Within MACE-MPA-0+D3(BJ) (machine-learned potential), a (010) slab of ordered In0.5Ga0.5N (Pmc2_1, no. 26) (11.7 Å film) is found to have a surface formation energy of 1.7 J m-2. Within DFT (PBEsol), the (100) surface of orthorhombic NiGe (Pnma) (8.1 Å film) (remark: doubtful: it includes the strain energy of another functional's geometry) is found to have a surface formation energy of 2.1 J m-2. The (010) surface of Pd2GeSi (Pmc21) (6.3 Å film) was studied in DFT (PBE), where its surface formation energy equals 1.4 J m-2. Within SevenNet-0 (machine-learned potential), a (010) slab of CrZn2Te3 (Imm2, no. 44) (6.6 Å film) is found to have a surface formation energy of 0.2 J m-2. A (110) slab of cubic AlAs (14.1 Å film) was studied in MS2 (remark: doubtful: it includes the strain energy of another functional's geometry), where its surface formation energy equals 0.9 J m-2. Within DFT-LDA, a (100) slab of ordered ZnS0.8Te0.2 (I-4m2, no. 119) (7.8 Å film) (remark: doubtful: it includes the strain energy of another functional's geometry) is found to have a surface formation energy of 0.5 J m-2. A (100) slab of PtNiGeSi (Pmn2_1, no. 31) (3.5 Å film) was studied in PW91 (remark: doubtful: it includes the strain energy of another functional's geometry), where its surface formation energy equals 1.0 J m-2. Within MACE-MPA-0 (machine-learned potential), a (11-20) slab of ordered In0.2Ga0.8P0.6As0.4 (R3m, no. 160) (7.9 Å film) is found to have a surface formation energy of 0.6 J m-2. A (11-20) slab of CdMnS2 (R3m, no. 160) (4.1 Å film) was studied in DFT (PBE) (remark: not the ground state), where its surface formation energy equals 0.3 J m-2. A (110) slab of L10 NiCu (10.5 Å film) was studied in DFT-LDA (remark: doubtful: it includes the strain energy of another functional's geometry), where its surface formation energy equals 2.5 J m-2. The (100) surface of Ti2GeSi3 (C2) (8.4 Å film) was studied in r2SCAN meta-GGA (remark: doubtful: it includes the strain energy of another functional's geometry), where its surface formation energy equals 1.8 J m-2. A (001) slab of orthorhombic SrCuO2 (8.0 Å film) was studied in DFT (PBE), where its surface formation energy equals 0.7 J m-2. Within DFT (PBE), a (010) slab of Ta2O5 (Pmmn, no. 59) (19.5 Å film) (remark: doubtful: it includes the strain energy of another functional's geometry) is found to have a surface formation energy of 0.5 J m-2. Within PW91, a (100) slab of PbSnSe2 (P4/nmm, no. 129) (8.7 Å film) (remark: doubtful: it includes the strain energy of another functional's geometry) is found to have a surface formation energy of 0.2 J m-2. A (10-11) slab of LaAu2 (P6/mmm, no. 191) (5.4 Å film) was studied in r2SCAN meta-GGA, where its surface formation energy equals 0.8 J m-2. Within PET-OMat-S (machine-learned potential), a (100) slab of W2CoB2 (Immm, no. 71) (9.5 Å film) is found to have a surface formation energy of 4.0 J m-2.